DFT results

When H interstitial in amorphous In-Ga-Zn-O (In:Ga:Zn = 2:2:1) (Fermi energy at EC, chemical potential set by ½H2) is calculated with HSE06 (relaxed in HSE06) (remark: a learned potential made the glass; not checked against measurements; some of its traps are shallow in r2SCAN, and may ionise in a larger cell), the site-to-site standard deviation of the formation energy in charge state -1 is 0.47 eV.
When F on O's site in amorphous In-Ga-Zn oxide (In:Ga:Zn = 1:4:1) (Fermi level at the conduction band minimum, against ½F2 and ½O2) is calculated with HSE06 (relaxed in HSE06) (remark: a learned potential made the glass; not checked against measurements; some of its traps are shallow in r2SCAN, and may ionise in a larger cell), the site-to-site standard deviation of the formation energy in charge state -1 is 0.29 eV.
When an O vacancy holding one H in amorphous InGaZnO4 (Fermi level at the conduction band minimum, against ½O2 and ½H2) is calculated with r²SCAN (remark: a learned potential made the glass; not checked against measurements; some of its traps are shallow in r2SCAN, and may ionise in a larger cell), the site-to-site standard deviation of the formation energy in charge state -1 is 0.46 eV.
We ran HSE06 (relaxed in HSE06) on fluorine incorporated in place of oxygen in an amorphous oxide of In, Ga and Zn in the atomic ratio 4:1:1 (EF = CBM, chemical-potential references ½F2, ½O2) (remark: a learned potential made the glass; not checked against measurements; some sites trap no further electrons) and found that its site-to-site standard deviation of the formation energy in charge state +1 is 0.29 eV.
When Cl-doped amorphous In-Zn-O (one Cl_O, In:Zn = 5:1) (EF = CBM, chemical-potential references ½Cl2, ½O2) is calculated with HSE06 (relaxed in HSE06) (remark: a learned potential made the glass; not checked against measurements; some sites trap no further electrons), the site-to-site standard deviation of the formation energy in charge state +1 is 0.24 eV.
When an O vacancy in amorphous In-Ga-Zn oxide (In:Ga:Zn = 1:2:1) (Fermi level at the conduction band minimum, against ½O2) is calculated with HISS (remark: a learned potential made the glass; not checked against measurements), the site-to-site standard deviation of the formation energy in charge state +2 is 0.82 eV and the site-to-site standard deviation of the formation energy in charge state 0 is 0.32 eV.
When one H substituting for O in amorphous In-Ga-Zn oxide (In:Ga:Zn = 10:1:1) (EF = CBM, chemical-potential references ½O2, ½H2) is calculated with HSE (remark: a learned potential made the glass; not checked against measurements; some of its traps are shallow in r2SCAN, and may ionise in a larger cell), the site-to-site standard deviation of the formation energy in charge state -1 is 0.77 eV.
We ran HSE on F-doped amorphous In-Ga-O (one F_O, In:Ga = 1:5) (EF = CBM, chemical-potential references ½F2, ½O2) (remark: a learned potential made the glass; not checked against measurements) and found that its site-to-site standard deviation of the formation energy in charge state +1 is 0.46 eV.
We ran HISS on N-doped amorphous In-Ga-O (one N_O, In:Ga = 1:1) (EF = CBM, chemical-potential references ½N2, ½O2) (remark: a learned potential made the glass; not checked against measurements, and a related check on crystals missed) and found that its site-to-site standard deviation of the formation energy in charge state +1 is 0.67 eV and its site-to-site standard deviation of the formation energy in charge state -1 is 0.37 eV.
We ran HISS on O-vacancy defect in amorphous In2O3 (Fermi energy at EC, chemical potential set by ½O2) (remark: a learned potential made the glass; not checked against measurements; some of its traps are shallow in r2SCAN, and may ionise in a larger cell) and found that its site-to-site standard deviation of the formation energy in charge state 0 is 0.39 eV.
We ran DD-PBE0 on the V_O-2H complex in a-InGaZnO with In:Ga:Zn = 5:1:6 (EF = CBM, chemical-potential references ½O2, ½H2) (remark: a learned potential made the glass; not checked against measurements; some of its traps are shallow in r2SCAN, and may ionise in a larger cell) and found that its site-to-site standard deviation of the formation energy in charge state 0 is 0.32 eV.
We ran DD-PBE0 on O interstitial in amorphous In-Ga-Zn-O (In:Ga:Zn = 3:1:1) (Fermi energy at EC, chemical potential set by ½O2) (remark: a learned potential made the glass; not checked against measurements, and a related check on crystals missed) and found that its site-to-site standard deviation of the formation energy in charge state 0 is 0.21 eV and its site-to-site standard deviation of the formation energy in charge state -2 is 0.41 eV.